* low-density a-InGaZnO4 (ρ = 5.53 g/cm³), Ga atom (bonded to 4 O; 3.89 Å from the defect) at an O vacancy holding one H (charge -1; as H on metal; the missing O was bonded to 1 In, 1 Ga and 1 Zn; nearest metals Zn at 1.8 Å, In at 2.4 Å, Ga at 2.8 Å, In at 2.9 Å and Zn at 3.0 Å): r2SCAN (remark: such values missed their lab check; a learned potential made the glass; metals trap two of the electrons, and in HSE06 such forms are almost never as stable as charge +1; includes a lasting rearrangement of the glass) ⁷¹Ga NMR quadrupolar coupling parameter C_Q -16.0 MHz, electric-field-gradient (EFG) asymmetry η 0.64
* Ga2O3 in the amorphous phase, Ga atom (bonded to 4 O at 1.83 to 1.89 Å), defect-free, quenched sample 4: r2SCAN (remark: such values missed their lab check; a learned potential made the glass; the sign means little, as η is near 1) ⁷¹Ga NMR quadrupolar coupling parameter C_Q 10.4 MHz, electric-field-gradient (EFG) asymmetry η 0.90